Q: What does HSE06 give for RhPS (space group Pmn2<sub>1</sub>, No. 31)?
A: The theoretical energy gap is 1.23 eV.

Task: estimate the rev-vdW-DF2 result for ordered Mo<sub>0.75</sub>W<sub>0.25</sub>Te<sub>2</sub> (space group Imm2, No. 44) (-2.4% strain applied along the [100] axis) (remark: doubtful: two programs disagree under rev-vdW-DF2).
Answer: E<sub>strained</sub> − E<sub>unstrained</sub> 5.972 meV/atom

Task: estimate the r2SCAN result for PdPt<sub>3</sub>Si<sub>4</sub> (space group P-1, No. 2) (-4.5% strain applied along the [100] axis).
Answer: longest Pt–X distance (X = first-shell neighbor) 2.975 angstrom and average lateral strain 1.568 %

Q: What does HSE06 give for ordered LiBa<sub>0.5</sub>Sr<sub>0.25</sub>Ca<sub>0.25</sub>P (space group C2/m, No. 12) (ε = +1.5% along [100], all other strain components zero)?
A: The mean nearest-neighbour distance is 2.757 angstrom, the shortest center-to-vertex distance in the Li coordination polyhedron is 2.518 angstrom and the longest Li–X distance (X = first-shell neighbor) is 2.606 angstrom.

Q: What does LDA give for Nb<sub>2</sub>Co<sub>2</sub>GaBi (space group I-42d, No. 122)?
A: The hole eff. mass (directional harmonic avg.) is 0.635 mₑ.

Q: What does HSE06 give for NaAg<sub>3</sub>HfS<sub>4</sub> (space group Ima2, No. 46)?
A: The mean atomic volume is 25.2 Å³/atom.

Q: What does PBEsol give for TaAg8 (space group I4/mmm)?
A: The bulk modulus is 130 GPa.

Task: estimate the AM05 result for TlLiHgTe<sub>2</sub> (space group I-4m2, No. 119).
Answer: bulk modulus 29 GPa

Task: estimate the LDA result for LiBi<sub>4</sub>Nb<sub>3</sub>O<sub>14</sub> (space group C2/c, No. 15) (sheared by +4.5% between the [001] and [010] axes).
Answer: conduction-band effective mass 1.21 mₑ

Task: estimate the r²SCAN+rVV10 result for C<sub>6</sub>H<sub>9</sub>BrN<sub>2</sub>Se<sub>2</sub> (space group C2/c, No. 15) (remark: doubtful: it includes the strain energy of another functional's geometry).
Answer: ΔE<sub>f</sub> -0.03 eV per atom

Q: What does PET-OMat-S (machine-learned potential) give for CeFeC2 (space group Cc)?
A: The ΔE<sub>f</sub> is -0.30 eV per atom.

Task: estimate the HSE06 result for Sb<sub>2</sub>S<sub>2</sub>Se (space group Immm, No. 71) (remark: doubtful: it includes the strain energy of another functional's geometry).
Answer: ΔE<sub>f</sub> -0.14 eV per atom